We ran r²SCAN on Li2MgHg (space group F-43m) and found that its least plasma energy over polarisations is 7.12 eV, its share of sunlight that a flat surface absorbs is 22 %, its plasmonic quality −ε1/ε2 at 250 nm is 1.36, its reflectance at 250 nm is 61 %, its transmittance of daylight through a film 10 nm thick is 69 % and its contrast of the reflectance between polarisations at 250 nm is 0 points.

When Cl6Cu2HoLi (space group Pmn21, No. 31) is calculated with HSE (remark: 4f levels left out), the calculated band gap is 4.54 eV.

We ran r²SCAN on BrCl5Cs2Hf (space group Cm, No. 8) and found that its energy of formation is -2.26 eV/atom.

We ran anisotropic Eliashberg theory in PBEsol on Ti2Hg2C (space group P-3m1) and found that its superconducting temperature by anisotropic Eliashberg theory is 0.0 K.

We ran r²SCAN on Cd2Hg4Tm2Zn (space group C2/m, No. 12) and found that its volume is 21.6 Å³/atom.

When beta-AgGaO2 is calculated with at 0 K, r²SCAN, the largest clamped Pockels coefficient r is 16.24 pm/V, the clamped n³r in the best direction is 172.9 pm/V and the largest clamped n³r over the permittivity along the field is 16.07 pm/V.

We ran GGA-PBEsol on Li2SO4·H2O (space group P1, No. 1) and found that its largest coupling of a shear thickness vibration is 17.2 %, its largest transverse coefficient e31,f of a clamped film is 0.55 C/m² and its largest harvesting figure e31,f²/ε is 5.6 GPa.

We ran r²SCAN on BaGeKNi (space group Cmcm, No. 63) and found that its energy of formation is -0.37 eV/atom.

We ran r²SCAN on LaN2 (space group I4/mmm) and found that its density is 6.34 g/cm³, its energy above competing phases is 56 meV/atom and its states at Fermi level is 0.63 per eV per atom.

We ran r²SCAN+rVV10 on Cs2NaGaSb2 (space group Ibam) and found that its energy of formation is -0.61 eV/atom.

When GdCoO3 (space group R-3c) is calculated with a learned potential, Reuss's bound at 300 K, on a structure that the potential relaxed and DFT didn't, the Reuss bulk modulus at 300 K by a learned potential is 208.3 GPa.

When AgSiSr (space group P63/mmc, No. 194) is calculated with r²SCAN, the volume is 25.2 Å³/atom.